Within DFT (PBEsol), β-Bi₂O₃ (001) (11.1 Å thick film) is found to have a mean distance to the nearest neighbour of 2.127 Å, a distance between the film's outermost nuclei of 10.67 Å and a shortest distance between two atoms of 2.087 Å.
Within DFT (PBE), PbSnTe₂ (010) in C2/m (11.5 Å thick film) is found to have an electron affinity of 4.29 eV.
Sn2S3Te in Ima2 was studied in DFT (PBE), where its volume equals 26.9 Å³ per atom.
Within DFT (PBEsol), rock-salt TaC (110) (6.3 Å thick film) is found to have a work function of 4.27 eV. When TaC (Fm-3m) is measured, the work function is 3.8 eV.
Within DFT (PBEsol), MgZn₃O₄ (010) in Cm (6.5 Å thick film) is found to have a mean distance to the nearest neighbour of 1.903 Å, a distance between the film's outermost nuclei of 5.013 Å and a shortest distance between two atoms of 1.861 Å.
The (11-20) surface of Pb3Sn2S4Se in R3m (4.2 Å film) was studied in PET-MAD-S 1.6 (machine-learned potential), where its surface energy equals 0.16 J/m².
The (100) surface of InGaAsSb in Pmm2 (10.9 Å film) was studied in DFT-LDA, where its ionization potential equals 4.75 eV.
A 2D sheet of Ga₂TeSe in R3m (3L) was studied in HSE06@PBE (remark: doubtful), where its electron affinity equals 3.54 eV.
SrCaN in P2/m was studied in AM05 (remark: doubtful: it includes the strain energy of another functional's geometry), where its energy of formation equals -0.84 eV per atom.
Within rev-vdW-DF2, Si3C in R3m is found to have a density of states within about 0.4 eV of the Fermi level of 0.178 states/eV per atom.
The (11-20) surface of Al2PAs in R3m (5.9 Å film) was studied in PBE0@PBE, where its ionization potential equals 6.24 eV.
Within DFT (PBE), germanium at a substitutional site (Ge_{Sb}) in Sb in C2/m (biaxial ε_∥ = +0.75% on (112̄0), 3.12% Ge) (remark: doubtful) is found to have a density of states within about 0.4 eV of the Fermi level of 0.250 states/eV per atom.
BaAl₄ in I4/mmm was studied in DFT (PBE), where its density of states within about 0.2 eV of the Fermi level equals 0.265 states/eV per atom.
KTl₂Li₃I₃Br₃ in Cm was studied in DFT (PBEsol), where its longitudinal speed of sound in a polycrystal equals 2.522 km/s, its transverse speed of sound in a polycrystal equals 1.320 km/s and its elastic Debye temperature equals 141.8 K.
SbGa₂AlP₄ in C2 was studied in PET-OMAD-S (machine-learned potential), where its volume equals 21.0 Å³ per atom.
FeB-type TiSi (010) in Pnma (5.4 Å thick film) was studied in RPBE, where its work function equals 3.97 eV.